First-principles data

We ran rev-vdW-DF2 on the reaction HCl* → Cl* + H* on Si-terminated MnP-type RhSi(011) (axes b < a < c) precovered with 8.8 Cl per nm² (in-plane cell area 1.58 nm²) (remark: the saddle has no imaginary mode on a rigid slab) and found that its Cl-H bond length in the transition state (breaking bond) is 2.77 Å, its net QTAIM charge on the adsorbate in the transition state is -0.46 e and its zero-point energy contribution to the forward activation barrier is -0.02 eV.